DFT results

crystal	system	method	remark	result
undercoordinated Si atom (two bonds to O, one to Si, one dangling) near the boundary between SiO2 and the (110) surface of Si0.75Ge0.25 strained to a Si substrate	1.4 Å into the amorphous SiO2 from interface 1, total charge 0, reaction: Si• + NH3 → Si-NH2 + H	HISS	one path at one site in one model; the released atom ends up bonded, not free; an end point may not be fully relaxed; more than one step, with one saddle converged; not checked against measurements	energy of the transition state relative to the neutral dangling bond alone and NH3 in the gas 0.57 eV
Si dangling bond with two Si and one O back bonds near the Si(001)/Al2O3 interface	0.6 Å into the Si from interface 1, the upper (001) face of Si against Al2O3, total charge 0, reaction: Si• + NH3 → Si-NH2 + H	LC-ωPBE	one path at one site in one model; the bonds that change differ from those named; the released atom ends up bonded, not free; not checked against measurements	energy of the transition state relative to the neutral dangling bond alone and NH3 in the gas 0.90 eV; energy of the final state relative to the neutral dangling bond alone and NH3 in the gas 0.42 eV
Ge DB backed by three O atoms near the Ge(001)/GeO2 interface	3.7 Å into the amorphous GeO2 from interface 2, total charge 0, reaction: Ge• + NH3 → Ge-NH2 + H	HSE06 hybrid DFT	one path at one site in one model; the bonds that change differ from those named; an end point may not be fully relaxed; not checked against measurements	energy of the transition state relative to the neutral dangling bond alone and NH3 in the gas 1.48 eV
Si•(O₂Si) dangling bond near the Si(110)/SiO2 boundary	1.4 Å into the amorphous SiO2 from interface 1, total charge 0, reaction: Si• + NH3 → Si-NH2 + H	r2SCAN meta-GGA	one path at one site in one model; the released atom ends up bonded, not free; an end point may not be fully relaxed; more than one step, with one saddle converged; not checked against measurements	energy of the transition state relative to the neutral dangling bond alone and NH3 in the gas 0.43 eV